DFT results

Compound & Space group & Case & Functional & Remark & Calculated electronic band gap [eV] & experiment \\
\hline
PdNi & P$\bar{6}$m2 & (10$\bar{1}$0) in-plane biaxial strain of -1.5% & SCAN & - & 0.00 & - \\
Sr$_{2}$HfPbO$_{6}$ & P4/mmm & - & PBE & - & 0.43 & - \\
YSc4GaN6 & P4mm & at 9 GPa & LDA & - & 0.00 & - \\
t-Te & - & - & GW (G0W0@PBE) & - & 0.47 & band gap 0.33 eV (0 K, direct) \\
HfSeTe & - & ultrathin sheet, in-plane strain: +1%, biaxial & PBE & doubtful: so small a gap may close between the k-points & 0.06 & - \\
PbMg$_{5}$S$_{3}$Se$_{3}$ & Cm & external pressure of 8 GPa & HSE06@PBE & - & 2.34 & - \\
AgAsSe$_{2}$ & R$\bar{3}$m & - & r2SCAN & - & 0.00 & AgAsSe2 (rocksalt (B1), Fm-3m): band gap 0.9 eV \\
rocksalt MgS & - & shear strain of +5.4% between the [001] and [110] directions & B3LYP & - & 3.90 & - \\